Within DFT (PBE), monoclinic Ga₃YSc₂N₆ (Cm) is found to have a mean distance from the Y site to its 5 nearest neighbours of 2.314 Å.